First-principles data

[RPBE on rescaled r²SCAN geometries] Cu (Fm-3m), Mn-S pair (Mn on Cu's site and S on Cu's site), 108-site supercell, 4.43 Å apart, on lattice sites 4.37 Å apart, sharing 2 host neighbours (remark: the same calculation in r2SCAN missed its lab check on indium's pairs in Cu and Ag): binding energy of the complex (positive if association is favoured) = 0.024 eV
[RPBE on rescaled r²SCAN geometries] molybdenum (Im-3m), substitutional Cl-S pair (both on Mo sites), 108-site supercell (remark: the same calculation in r2SCAN missed its lab check on indium's pairs in Cu and Ag; the two sharing one site, which wasn't tried, may be lower): binding energy of the lowest-energy configuration found (positive = attractive) = 0.782 eV